[r²SCAN] LaOsRhB2 (F222, #22): ε′(633 nm) = 13, Im(ε) at 633 nm = 18
[r2SCAN+rVV10] C12H8IN3 (P-1, #2): average QTAIM atomic volume of C = 11.0 Å^3, average QTAIM atomic volume of H = 6.5 Å^3, average QTAIM atomic volume of N = 15.2 Å^3, average QTAIM atomic volume of I = 29.2 Å^3
[HSE] CePu2O4 (Fd-3m, #227): largest unsigned sphere-projected magnetic moment among plutonium sites = 4.52 Bohr magnetons, largest unsigned sphere-projected magnetic moment among cerium sites = 1.06 Bohr magnetons
[r2SCAN+rVV10] Tl4N2Br5 (C2/m): interband part of Im ε(ω) at a photon energy of 3 eV = 0.77, interband part of Im ε(ω) at a photon energy of 5 eV = 6.6
[r²SCAN] Ba3Rh2Sn2 (Pbcm, #57): average QTAIM atomic volume of Ba = 28.9 Å^3, average QTAIM atomic volume of Rh = 27.1 Å^3, average QTAIM atomic volume of Sn = 34.7 Å^3
[r²SCAN] Fe5SiC (Cmc21, #36): minimum iron–carbon bond distance d_min = 1.98 angstrom, minimum iron–silicon bond distance d_min = 2.30 angstrom
[r²SCAN] Ba3Ag2Ge2 (C2/m): 5d-projected local density of states at the Fermi level per eV per barium atom = 0.57, 4d-projected local density of states at the Fermi level per eV per silver atom = 0.045, 4s-projected local density of states at the Fermi level per eV per germanium atom = 0.020, 4p-projected local density of states at the Fermi level per eV per germanium atom = 0.97
[r²SCAN] Sr3Cu6P5 (Pmmn): average QTAIM atomic volume of Sr = 17.2 Å^3, average QTAIM atomic volume of Cu = 13.4 Å^3, average QTAIM atomic volume of P = 22.0 Å^3